Calculated properties

Compound; Space group; Case; Method; Remark; Result
RhBr3; No. 12; at 4 GPa; HSEsol; -; calculated Eg 2.36 eV
Al2Mo; No. 63; -; TM; doubtful: it includes the strain energy of another functional's geometry; formation energy per atom -0.29 eV per atom
Ag2Ba2S2Se; No. 12; +1.5% biaxial strain in the (001) plane; HSE06; -; calculated Eg 1.99 eV
InAl2Y6Cd3; No. 71; -; PBEsol; -; Debye temperature (elastic) 281.3 K
PdAu3; No. 25; -; r2SCAN; -; electron-phonon resistivity at 300 K 3.4 μΩ cm
Zn4Pd2TaZr5; No. 139; -; PET-MAD-S 1.6 (machine-learned potential); -; maximum phonon frequency at Γ (simulation cell) 222.1 1/cm
C15 Co2Ti; No. 227; +3% biaxial strain in the (110) plane; LDA; without LO-TO splitting; ω_max(Γ) 386 1/cm
Sc2CF2; No. 166; +1.5% biaxial strain in the (0001) plane; HSE06+D3; -; cell volume per atom 13.6 Å³ per atom
InGa2P3; Imm2; -; PBEsol; -; cell volume per atom 21.7 Å³ per atom
AlHgSeI; No. 156; -; DD-RSH-CAM; -; calculated Eg 2.45 eV
AgPd5S; No. 123; -; HSE06; -; cell volume per atom 15.4 Å³ per atom
Ag2Y3Lu; No. 123; -; MACE-MPA-0 (machine-learned potential); -; "elastic stiffness c44 35.61 GPa; Poisson's ratio from the Hill-averaged bulk and shear moduli 0.265; longitudinal wave velocity of the polycrystalline aggregate 3.397 km/s; transverse wave speed cT in a polycrystalline solid 1.921 km/s; Debye temperature (elastic) 212.7 K"
ordered CuIn0.5Al0.5Te0.5Se1.5; No. 1; -; r2SCAN; without LO-TO splitting; ω_max(Γ) 338 1/cm
MoTiSSe3; No. 156; -; r2SCAN+D3(BJ); -; D(E) averaged from about 0.2 eV below to about 0.2 eV above EF 0.298 states/eV per atom
RuMo2Nb3; No. 123; -; PET-OMAD-S (machine-learned potential); -; "elastic stiffness c44 53.29 GPa; Poisson's ratio from the Hill-averaged bulk and shear moduli 0.353; longitudinal wave velocity of the polycrystalline aggregate 5.588 km/s; transverse wave speed cT in a polycrystalline solid 2.667 km/s; Debye temperature (elastic) 354.2 K"
SrZnSi3; I4mm; -; r2SCAN+SOC; -; D(E) averaged from about 0.2 eV below to about 0.2 eV above EF 0.279 states/eV per atom